HSE gives C-vacancy-assisted migration of C-site Ga in diamond-cubic C (q=-2, unpaired electrons: 1) (remark: r2SCAN's barrier changed by -0.39 eV from the smaller supercell to the larger, so it may not be converged in the cell's size) a migration energy (Em) for three-dimensional transport of 8.38 eV and a highest saddle-point energy for solute jumps of 8.38 eV.
r²SCAN predicts that Ni hopping between interstitial positions in zinc blende ZnTe (q=0) (remark: this method missed its lab check) has a migration energy barrier for 3D percolation of 0.40 eV.
r2SCAN on a learned potential's paths gives Zn migration by the vacancy mechanism in α-Zn2V2O7 (C2/c) (charge: 2, path: the easiest) a diffusion barrier of 0.92 eV.
r²SCAN predicts that Hf migration by the interstitial mechanism in ZnSe (F-43m) (zinc-blende, charge +2) has a migration energy (Em) for three-dimensional transport of 0.73 eV.